Simulation summary

Crystal; Symmetry; System; Method; Remark; Calculated bandgap energy [eV]; expt.
monoclinic GdBiO4; P2_1/c, #14; -; HSE06 hybrid DFT; -; 2.01; -
monoclinic Ti3Ta2C4; C2/m, #12; -; HSE06 hybrid DFT; -; 0.00; -
tetragonal Ta4NbMo; P4/mmm, #123; -; vdW-DF; -; 0.00; -
tetragonal CaMg5La4; P4/mmm, #123; -; r2SCAN meta-GGA; -; 0.00; -
Sc3GeS2; -; thin film exposing the (001) face, about 11 Å thick ({110} on the underlying cubic axes), with Al for the outermost Sc; DFT (PBEsol); -; 0.00; -
tetragonal Ba3LaAg4; P4/mmm, #123; (110)-oriented surface, 5.6 Å film; HISS; -; 0.00; -
monoclinic InHBr; C2/m, #12; (001)-oriented surface, 13.4 Å film; DFT-LDA; -; 2.18; -
trigonal Mg2ScAs2; P-3m1, #164; -; HSE06 hybrid DFT; -; 0.00; -
hexagonal GdPt2In; P6_3/mmc, #194; (10-10)-oriented surface, 11.8 Å film; HSE06 hybrid DFT; -; 0.00; -
tetragonal Sc5SnSe4; I4/m, #87; -; DFT (PBEsol); -; 0.00; -
orthorhombic Y2CuTe; Cmcm, #63; (110)-oriented surface, 7.9 Å film; WC; -; 0.00; -
Fe2Co2Ge; -; (0001) film, about 12 Å thick (on the ordered crystal's own axes), with Ni for the outermost Fe; HSE06 hybrid DFT; -; 0.00; -
monoclinic In8Sn3; C2/m, #12; (110)-oriented surface, 4.3 Å film; HISS; -; 0.00; -
orthorhombic Ir4Cu3Pd; C222, #21; -; HSE06 hybrid DFT; -; 0.00; -
tetragonal Cr8Ru; I4/mmm, #139; (110)-oriented surface, 12.1 Å film; HSE12; -; 0.00; -
tetragonal ScHfN2; P4/mmm, #123; (110)-oriented surface, 6.7 Å film; r²SCAN+D3(BJ)+SOC; -; 0.00; -
La4PS3; I4/mmm; -; HSE12s; -; 0.00; -
Rh2NiAl; Fm-3m; -; r2SCAN meta-GGA; -; 0.00; -
tetragonal BaCoNiP2; I-4m2, #119; (100)-oriented surface, 7.6 Å film; HSE06 hybrid DFT; -; 0.00; -
Ca4Sn2N; -; (001) film, about 7 Å thick (on the ordered crystal's own axes); HSE06 hybrid DFT; -; 0.00; -
cubic SiC2N4; Pn-3m, #224; -; DD-RSH-CAM; doubtful: the step to a band edge, which was taken from another method's bands, may not hold here; 7.45; -
trigonal ScAg2InO4; P-3m1, #164; (10-10)-oriented surface, 5.6 Å film; HSE06 hybrid DFT; -; 2.16; -
MgCd2S2Se; Imm2; (100) surface, 10.4 Å film; HSE06 hybrid DFT; -; 2.86; -
tetragonal Ti2PtNi2; P4/mbm, #127; (100)-oriented surface, 10.1 Å film; HISS; -; 0.00; -
orthorhombic ordered InSe0.5S0.5; Imm2, #44; isolated sheet, 2 layers; r²SCAN+rVV10; -; 1.65; -
trigonal Au3Ag3In2; P3m1, #156; (11-20)-oriented surface, 5.9 Å film; WC; -; 0.00; -
tetragonal Ru2PtCoAl4; P4/mmm, #123; -; PBEsol+SOC; -; 0.00; -
orthorhombic V3AsN; Cmcm, #63; -; HSE06 hybrid DFT; -; 0.00; band gap 0 eV (filled Re3B type, a metal, no gap)
monoclinic Pb3GeSe4; C2/m, #12; -; r²SCAN+rVV10; -; 0.20; -
orthorhombic NbPd3Au5; Imm2, #44; -; r2SCAN meta-GGA; -; 0.00; -
hexagonal Sc3MnAl3Si2; P-62m, #189; (10-10)-oriented surface, 22.8 Å film; HSE06 hybrid DFT; not the ground state; 0.00; -
monoclinic Sn3S4Se2; C2/m, #12; isolated sheet, 2 layers; HSE06@PBE; -; 1.64; -